Calculated properties

Q: What does r²SCAN with semicore states give for an O atom (bonded to 1 Ga and 3 Zn at 1.86 to 2.11 Å) in amorphous Ga-Zn-O with Ga:Zn = 1:1 (quenched structure 2, no defects) (remark: such values missed their lab check; a learned potential made the glass)?
A: The C_Q(¹⁷O) is 2.90 MHz.

Q: What does r2SCAN give for an O atom (bonded to 3 In and 1 Ga; 3.43 Å from the defect) at interstitial H (charge +1; as a hydroxyl; nearest metals In at 2.5 Å, Ga at 2.7 Å, In at 2.7 Å, In at 2.8 Å and In at 3.1 Å) in amorphous mixed oxide of indium, gallium and zinc in the atomic proportions 2:1:1 (remark: such values missed their lab check; a learned potential made the glass)?
A: The C_Q(¹⁷O) is -2.63 MHz and the EFG asymmetry parameter η is 0.82.

Task: estimate the HSE06 on r²SCAN geometries result for an O atom (bonded to 1 Ga and 2 Zn; to 1 In, 1 Ga and 2 Zn without the defect; 2.40 Å from the defect) at an O vacancy (charge +2; the missing O was bonded to 2 Ga and 1 Zn; nearest metals Ga at 2.2 Å, Zn at 2.3 Å, Ga at 2.6 Å, Zn at 3.0 Å and Ga at 3.3 Å) in amorphous InGaZnO4 of low density (5.24 g/cm³) (remark: such values missed their lab check; a learned potential made the glass; the structure isn't a minimum in HSE06; includes a lasting rearrangement of the glass).
Answer: C_Q(¹⁷O) 5.73 MHz

Q: What does r2SCAN give for an O atom (bonded to 1 Ga and 2 Zn; 2.89 Å from the defect) at an O vacancy (charge +2; the missing O was bonded to 1 Ga and 2 Zn; nearest metals Zn at 2.5 Å, Zn at 2.5 Å, Ga at 2.9 Å, Ga at 3.1 Å and Ga at 3.4 Å) in amorphous Ga-Zn-O with Ga:Zn = 1:2 (remark: such values missed their lab check; a learned potential made the glass; includes a lasting rearrangement of the glass; the sign means little, as η is near 1)?
A: The C_Q(¹⁷O) is 3.15 MHz and the EFG asymmetry parameter η is 0.99.

Task: estimate the r2SCAN result for an O atom (bonded to 3 In at 2.12 to 2.26 Å) in amorphous mixed oxide of indium, gallium and zinc in the atomic proportions 5:1:3 (quenched structure 2, no defects) (remark: such values missed their lab check; a learned potential made the glass).
Answer: C_Q(¹⁷O) 6.46 MHz and EFG asymmetry parameter η 0.55

Task: estimate the r2SCAN result for an O atom (bonded to 2 In and 1 Zn at 1.90 to 2.16 Å) in amorphous mixed oxide of indium, gallium and zinc in the atomic proportions 5:1:6 (quenched structure 3, no defects) (remark: such values missed their lab check; a learned potential made the glass).
Answer: C_Q(¹⁷O) 4.49 MHz and EFG asymmetry parameter η 0.53

Task: estimate the r2SCAN result for an O atom (bonded to 1 In and 2 Ga; 3.54 Å from the defect) at interstitial H (charge -1; as a hydroxyl; nearest metals Ga at 2.4 Å, In at 2.5 Å, Ga at 2.6 Å, In at 2.6 Å and In at 2.7 Å) in amorphous In-Ga oxide (In:Ga = 2:1) (remark: such values missed their lab check; a learned potential made the glass; metals trap two of the electrons, and in HSE06 such forms are almost never as stable as charge +1).
Answer: C_Q(¹⁷O) -4.04 MHz and EFG asymmetry parameter η 0.65

Task: estimate the HSE06 on r²SCAN geometries result for an O atom (bonded to 2 Ga and 1 Zn; 3.06 Å from the defect) at an O vacancy (charge 0; the missing O was bonded to 3 Ga; nearest metals Ga at 1.4 Å, Ga at 1.7 Å, Ga at 1.9 Å, Zn at 3.5 Å and Zn at 3.5 Å) in amorphous mixed oxide of indium, gallium and zinc in the atomic proportions 1:3:2 (remark: such values missed their lab check; a learned potential made the glass).
Answer: C_Q(¹⁷O) 6.66 MHz

Task: estimate the HSE06 on r²SCAN geometries result for an O atom (bonded to 1 Ga and 2 Zn; 2.52 Å from the defect) at interstitial H (charge -1; as H on metal; nearest metals Zn at 1.7 Å, Ga at 1.7 Å, Zn at 2.9 Å, Zn at 3.0 Å and In at 3.3 Å) in amorphous In-Ga-Zn oxide (In:Ga:Zn = 1:1:2) (remark: such values missed their lab check; a learned potential made the glass; usually not the lowest form at this charge; includes a lasting rearrangement of the glass).
Answer: C_Q(¹⁷O) -2.45 MHz

Task: estimate the r2SCAN result for an O atom (bonded to 2 Ga at 1.80 to 1.81 Å) in amorphous-phase Ga₂O₃ (quenched structure 2, no defects) (remark: such values missed their lab check; a learned potential made the glass).
Answer: C_Q(¹⁷O) -6.71 MHz and EFG asymmetry parameter η 0.72

Q: What does LAK on r²SCAN geometries give for an O atom (bonded to 2 In and 1 Ga; 2.72 Å from the defect) at interstitial H (charge -1; as H on metal; nearest metals In at 1.9 Å, In at 2.0 Å, Ga at 2.8 Å, Ga at 3.0 Å and In at 3.3 Å) in amorphous mixed oxide of indium, gallium and zinc in the atomic proportions 2:2:1 (remark: such values missed their lab check; a learned potential made the glass; usually not the lowest form at this charge)?
A: The C_Q(¹⁷O) is 5.78 MHz.

Task: estimate the LAK on r²SCAN geometries result for an O atom (bonded to 4 In at 2.09 to 2.17 Å) in amorphous In-Zn oxide (In:Zn = 2:1) (defect-free, quenched sample 2) (remark: such values missed their lab check; a learned potential made the glass).
Answer: C_Q(¹⁷O) 0.73 MHz